First-principles data

Calculations on a neutral O vacancy in Sn5O6 [P21/c] (site 4e at 0.46 0.19 0.13, O-rich) with r2SCAN+rVV10 yield a formation energy of 4.05 eV.